compound; case; method; remark; result
bond scission of adsorbed CH3N(CH)CH2 that gives CH3N(CH)CH* and H* on molybdenum (110); -; r²SCAN+rVV10//rev-vdW-DF2; not checked against measurements; reaction energy for separately adsorbed reactants and products -0.41 eV
pristine Ru(0001); "reaction HfCp(NMe2)3 → C11H22HfN3* + H* (by C-H scission; HfCp(NMe2)3 = (cyclopentadienyl)tris(dimethylamido)hafnium) at a full inhibitor layer of acetic acid (bound by AcOH → C2H3O2* + ½ H2; 7.6 per nm²), less one molecule per cell,, 1.57 nm² periodic slab model"; optB88-vdW//r²SCAN+rVV10; "not checked against measurements; a product has no bond to the surface, and might desorb"; ΔE, separated reactants → adsorbed products 0.19 eV